{"compound": "Rh5Cu3", "space_group": "Cmmm", "method": "GAM", "enthalpy of formation [eV per atom]": 0.09}
{"compound": "BaMoSe3", "space_group": "Pm-3m", "method": "HSE06 hybrid DFT", "compression modulus [GPa]": 80}